Calculations on interstitial C at the Σ27 35.4° asymmetric GB (1 -4 1)/(-11 -4 5) in fcc Rh (MLFF-screened site, rank 117 out of 129 counting from the most stable, areal solute concentration 1.09 atoms/nm²) with RPBE (remark: not checked against measurements) yield a segregation energy from its most stable site in bulk Rh (negative if bound) of 0.75 eV.